r2SCAN+rVV10 gives the etch step (*N)SiF3 + CHF3(g) → *N(CHF2) + SiF4(g) (CHF3 breaking the last Si-N back bond; once the site has reacted with 2 HF) on β-Si3N4(0001) with 6.0 NH2 and 6.0 NH per nm² (1.50 nm² cell) a highest occupied orbital energy of the initial slab on the absolute vacuum scale of -4.72 eV, a pre-reaction lowest unoccupied energy level of the slab with respect to vacuum of -0.74 eV, an E$_{HOMO}$ − E$_{vac}$ of the slab (after the step, any gaseous product desorbed) of -4.67 eV and a lowest unoccupied energy level of the slab relative to vacuum after the reaction step and removal of any gaseous product of -0.70 eV.

r2SCAN+rVV10 gives the etch step (*Ge)(*Si)(*SiH)Ge(OH) + H2O(g) → (*Ge)(*SiH)Ge(OH)2 + *SiH (H2O breaking the Ge-Si back bond) on H-terminated Si$_{0.5}$Ge$_{0.5}$(100)-(2×1) with one H per dimer atom (reacting Ge (pre-reaction bonds Ge–O 1.81, Ge–Si 2.40/2.48, Ge–Ge 2.45 Å), 2.40 Å bond broken, 1.22 nm² slab cell) (remark: its k-points omit Γ, so the gap may be too wide; one random arrangement of the alloy) a highest occupied orbital energy of the initial slab on the absolute vacuum scale of -5.05 eV and a pre-reaction lowest unoccupied energy level of the slab with respect to vacuum of -3.40 eV.

r2SCAN+rVV10 gives the reaction O-H* + SiMe2Cl2 → O-SiMe2Cl* + HCl (first ligand exchange) on α-cristobalite SiO$_2$(101) at a hydroxyl coverage of 4.9 nm⁻² (one OH per silanol Si) (in-plane supercell area of 1.63 nm²) an energy of the slab's highest occupied state with respect to vacuum after reaction and desorption of any gaseous byproduct of -7.64 eV, a slab LUMO energy relative to vacuum after the reaction step (any gaseous product removed) of -1.24 eV and a net change over the step in the simulation cell's out-of-plane dipole (positive outwards, initial surface to final surface, any gas-phase product removed) of 0.34 e Å.